Computed values

At the r2SCAN+U level, WGdSr2O6 in C2/m shows a Gd spin moment magnitude (with SOC) of 6.80 μ_B and a W spin moment magnitude (with SOC) of 0.42 μ_B.
At the r2SCAN+rVV10 level, NpSrTl2S4 in P2/m shows a Np spin moment magnitude (with SOC) of 2.79 μ_B.